First-principles data

OH-terminated α-cristobalite SiO2(101), 4.9 single SiOH/nm², reaction O-Sn(NMe2)3* + H → O-Sn(NMe2)2(NMeCH2)* + H2 (hydrogen abstraction by a radical; following O-H* + Sn(NMe2)4 → O-Sn(NMe2)3* + HNMe2; the grafted Sn is bonded to one O of the surface), lateral cell area of 1.63 nm² / HSE06-D3(BJ)//r²SCAN+rVV10 (remark: not checked against measurements; no saddle was found) / overall reaction barrier, maximum energy rise from any state to a subsequent state, including product desorption: 0.05 eV